Computed values

reaction Ru(acac)2(CO)2* → Ru(CH3C(O)CHC(CH2)O)(acac)(CO)2* + H* on Ru(10-15) precovered with 8.9 H per nm², 1.69 nm² cell, acac: acetylacetonate by RPBE//rev-vdW-DF2 (remark: the reactant is unbound in this method, so this means little) -> activation energy (Ea) relative to the adsorbed reactant state 1.45 eV
loss of one Cl atom from adsorbed MoOCl4 to the Mo(321) surface, leaving MoOCl3* and Cl*, at a CH3 precoverage of 7.2 per nm², 1.11 nm² cell by optB88-vdW//rev-vdW-DF2 (remark: the same calculation in rev-vdW-DF2 missed its lab check on clean surfaces' barriers; the layer rearranges into a higher form than its reference, and a lower one may exist; the saddle has no imaginary mode on a rigid slab; the search may have missed a lower arrangement of the layer) -> activation energy (Ea) relative to the adsorbed reactant state 0.28 eV
bond scission in SiHF2* yielding SiHF* + F* on Si-terminated HfSi(210) (axes chosen so that b < c < a) by RPBE//rev-vdW-DF2 -> activation energy (Ea) relative to the adsorbed reactant state 0.30 eV
reaction Ir(cod)(Cp)* → Ir(Cp)* + cod* on Ir(111) precovered with 7.4 O per nm², 1.61 nm² cell, cod: 1,5-cyclooctadiene by rev-vdW-DF2 (remark: this method missed its lab check on clean surfaces' barriers; DFT didn't follow the whole path) -> activation energy (Ea) relative to the adsorbed reactant state 1.47 eV
the reaction CH3N(CH2)CH2* → CH2NCH2* + CH3* on Al/Cu-terminated η2-CuAl(001) (axes b < c < a) by r2SCAN+rVV10//rev-vdW-DF2 (remark: the same calculation in rev-vdW-DF2 missed its lab check; a stray imaginary mode, so a lower structure may lie near) -> activation energy (Ea) relative to the adsorbed reactant state 2.00 eV
dissociation of adsorbed Rh(hfac)(CO)2 into adsorbed Rh(CF3C(O)CC(CF3)O)(CO)2 and adsorbed H on Rh(211) carrying 5.6 preadsorbed NH per nm², 1.78 nm² cell, hfac: hexafluoroacetylacetonate by RPBE//rev-vdW-DF2 (remark: the reactant is unbound in this method, so this means little) -> activation energy (Ea) relative to the adsorbed reactant state 1.35 eV
elementary reaction cyclo[C(CH2)CHCHCHCH]_ads → cyclo[C(CH2)CCHCHCH]_ads + H_ads over Al-terminated D023-type ZrAl3(110) by rev-vdW-DF2 (remark: this method missed its lab check) -> activation energy (Ea) relative to the adsorbed reactant state 1.28 eV, transition-state energy relative to the gas-phase reactant -0.70 eV
the reaction Cu(hfac)(vtms)* → Cu(vtms)* + hfac* on Al-terminated θ-CuAl2(001) precovered with 1.6 CH3CH(CH2)CH3 per nm², 1.83 nm² cell, hfac: hexafluoroacetylacetonate, vtms: vinyltrimethylsilane, SiC5H12 by optB88-vdW//rev-vdW-DF2 (remark: the same calculation in rev-vdW-DF2 missed its lab check on clean surfaces' barriers; the layer has a lower arrangement that the search missed) -> activation energy (Ea) relative to the adsorbed reactant state 0.20 eV, transition-state energy relative to the gas-phase reactant -3.89 eV
*CH2CHNCH2 → *CH2CHNCH + *H on NiAl(100) (Al-terminated) by rev-vdW-DF2 (remark: this method missed its lab check) -> activation energy (Ea) relative to the adsorbed reactant state 1.01 eV, transition-state energy relative to the gas-phase reactant -2.39 eV
reaction Ni(CO)* → Ni* + CO* on Ni-terminated δ-Ni2Si(100) (axes b < a < c) precovered with 15.3 Si per nm², 1.05 nm² cell by r2SCAN+rVV10//rev-vdW-DF2 (remark: the same calculation in rev-vdW-DF2 missed its lab check on clean surfaces' barriers; the barrier may be far too high, as the path may not begin at the reactant's lowest pose) -> activation energy (Ea) relative to the adsorbed reactant state 0.96 eV, difference in gas-referenced transition-state energy between the covered and clean surfaces (covered − clean) 0.50 eV
Al(acac)Cl2(a) → AlCl2(a) + acac(a) on Al-terminated Ni2Al3(10-11), acac: acetylacetonate by optB88-vdW//rev-vdW-DF2 (remark: the same calculation in rev-vdW-DF2 missed its lab check; DFT didn't follow the whole path) -> activation energy (Ea) relative to the adsorbed reactant state 1.23 eV, transition-state energy relative to the gas-phase reactant -1.72 eV
reaction PtCl2(CO)2* → PtCl2(CO)* + CO* on Si-terminated PtSi(011) (axes b < a < c) precovered with 15.8 Si per nm², 1.58 nm² cell by r2SCAN+rVV10//rev-vdW-DF2 (remark: the same calculation in rev-vdW-DF2 missed its lab check on clean surfaces' barriers; the surface itself rearranges; an adsorbed state may be short-lived; the search may have missed a lower arrangement of the layer; only an estimate, as no saddle converged) -> activation energy (Ea) relative to the adsorbed reactant state 0.39 eV
the reaction SiH2I2* → SiHI2* + H* on Si-terminated C54-TiSi2(111) precovered with 15.4 F per nm², 1.36 nm² cell by r2SCAN+rVV10//rev-vdW-DF2 (remark: the same calculation in rev-vdW-DF2 missed its lab check on clean surfaces' barriers; the surface itself rearranges; the layer rearranges into a lower form than its reference; the layer has a lower arrangement that the search missed; counts from the reactant's rearranged layer; the top may be too high, as its layer is in a higher form than the reactant's; may include a further rebuilding of the surface) -> activation energy (Ea) relative to the adsorbed reactant state 1.28 eV
acetylacetonate dissociation into CH3C(O)CHC(CH2)O and H on the Al/Ru-terminated (110) surface of RuAl, acac: acetylacetonate by r2SCAN+rVV10//rev-vdW-DF2 (remark: the same calculation in rev-vdW-DF2 missed its lab check; the slab's lower magnetic state isn't used) -> activation energy (Ea) relative to the adsorbed reactant state 0.30 eV
the reaction CoH(PF3)4* → Co(PF3)4* + H* on Si-terminated CoSi2(111) precovered with 4.0 CH3 per nm², 1.49 nm² cell by RPBE//rev-vdW-DF2 (remark: the saddle has no imaginary mode on a rigid slab; the reactant is unbound in this method, so this means little) -> activation energy (Ea) relative to the adsorbed reactant state 0.58 eV
reaction NiCp2* → Ni(Cp)* + (Cp)* on Ni/Si-terminated NiSi(111) precovered with 1.3 (Cp) per nm², 1.54 nm² cell by RPBE//rev-vdW-DF2 (remark: the saddle is mainly another motion than the bond's breaking) -> activation energy (Ea) relative to the adsorbed reactant state 1.22 eV
elementary step SiH2Cl2* → SiHCl2* + H* on Mo3Si(110) (Si termination) with PF3 pre-adsorbed at 3.7 per nm², 1.35 nm² cell by optB88-vdW//rev-vdW-DF2 (remark: the same calculation in rev-vdW-DF2 missed its lab check on clean surfaces' barriers; the layer rearranges into a higher form than its reference, and a lower one may exist; an adsorbed state may be short-lived) -> activation energy (Ea) relative to the adsorbed reactant state 0.13 eV
SiH4* → SiH3* + H* on Si-terminated NiSi2(111) with 15.6 Si/nm² preadsorbed, 1.15 nm² cell by optB88-vdW//rev-vdW-DF2 (remark: the same calculation in rev-vdW-DF2 missed its lab check on clean surfaces' barriers) -> activation energy (Ea) relative to the adsorbed reactant state 0.88 eV, transition-state energy relative to the gas-phase reactant 0.66 eV, difference in gas-referenced transition-state energy between the covered and clean surfaces (covered − clean) 0.03 eV
Si3H8(ads) → SiH3SiH2SiH2(ads) + H(ads) on MoSi2(112) (tetragonal, Si termination, I precoverage 5.6 nm⁻²), 1.24 nm² cell by RPBE//rev-vdW-DF2 (remark: the surface itself rearranges; the barrier may be far too high, as the path may not begin at the reactant's lowest pose; the layer rearranges into a higher form than its reference, and a lower one may exist; the search may have missed a lower arrangement of the layer; the reactant is unbound in this method, so this means little) -> activation energy (Ea) relative to the adsorbed reactant state 2.02 eV
reaction Mo(NH3)Cp2* → Mo(NH2)Cp2* + H* on Mo/N-terminated β-Mo2N(001) by RPBE//rev-vdW-DF2 (remark: an adsorbate's ring lies on the surface, and has nearly left its metal) -> activation energy (Ea) relative to the adsorbed reactant state 0.95 eV
reaction Hf(NH2)Cp2* → HfCp2* + NH2* on Hf/N-terminated HfN(100) by optB88-vdW//rev-vdW-DF2 (remark: the same calculation in rev-vdW-DF2 missed its lab check) -> activation energy (Ea) relative to the adsorbed reactant state 1.15 eV